First-principles data

According to r2SCAN, Bi4O7 (space group P-1) (+1.5% biaxial strain in the (100) plane) has a longest center-to-vertex distance in the Bi coordination polyhedron of 2.830 Å and a strain along the (100) plane normal of -0.897 %.
At the HSE06 level, beta-bismuth tetratitanate (ε_biax = +1% in the (001) plane) shows a longest center-to-vertex distance in the Bi coordination polyhedron of 2.457 Å and a strain along the (001) plane normal of -0.904 %.
According to r2SCAN, InBiO4 (space group P2/c) (ε_biax = -1.5% in the (001) plane) has a longest center-to-vertex distance in the Bi coordination polyhedron of 2.156 Å and a strain along the (001) plane normal of 1.347 %.
At the r2SCAN level, Ag3Cd2BiO6 (space group C2/m) (ε_biax = -3% in the (010) plane) shows a longest center-to-vertex distance in the Bi coordination polyhedron of 2.116 Å and a strain along the (010) plane normal of 3.497 %.